Crystal, Space group, System, Theory, Remark, Surface energy γ [J m⁻²]
ZnGaAlAs2Se, "Pmn21, orthorhombic", (010) face, r2SCAN meta-GGA, -, 0.36
VSBr, "P21/m, monoclinic", (102) face, r2SCAN+rVV10, -, 0.25
La4CuO7, C2/m, (001) surface, r2SCAN meta-GGA, may be polar, 1.04
YZrMn2C2, "P-4m2, tetragonal", (001) face, r2SCAN+rVV10, perhaps lowered by a distortion, 1.78
TlGaSe2, "C2/c, monoclinic", (130) face, r2SCAN+rVV10, perhaps lowered by a distortion, 0.23
BaTaO2N, "Pmc21, orthorhombic", (011) face, r2SCAN+rVV10, -, 1.42
MnFe2Pd, Immm, (001) surface, r2SCAN meta-GGA, -, 1.93
NaSrNbVO6, "Fdd2, orthorhombic", (110) face, GGA-PBEsol, -, 0.96